{"formula": "gas-phase reaction ScCp2Cl → ScCp2 + Cl", "xc": "ωB97M-V//PBE0-D3(BJ)", "remark": "not checked against measurements", "BDE_298 [kJ/mol]": 484.4, "reaction Gibbs energy, ΔrG, at T = 298 K and p = 1 bar [kJ/mol]": 442, "reaction Gibbs energy, ΔrG, at T = 500 K and p = 1 bar [kJ/mol]": 414, "reaction Gibbs energy, ΔrG, at T = 700 K and p = 1 bar [kJ/mol]": 386}